DFT results

Task: estimate the HISS result for Nb5Ta4(10-10) surface (P-3m1, #164) (16.1 Å slab) (remark: doubtful: it includes the strain energy of another functional's geometry).
Answer: surface formation energy 2.82 J/m2

Q: What does DFT-r2SCAN give for the (001) surface of RbNaCdO2 (C2/c) (4.8 Å film)?
A: The surface formation energy is 0.44 J/m2.

Q: What does SevenNet-0 (machine-learned potential) give for the (100) surface of CuIn (I4/m) (9.4 Å film)?
A: The surface formation energy is 0.70 J/m2.

Task: estimate the PET-OMat-S (machine-learned potential) result for Cu3Ni(11-20) surface (P-6m2, #187) (7.5 Å slab).
Answer: surface formation energy 1.87 J/m2